First-principles data

W₃N [P6₃22, No. 182] was studied in BEEF-vdW, where its mean atomic volume equals 13.5 Å^3/atom.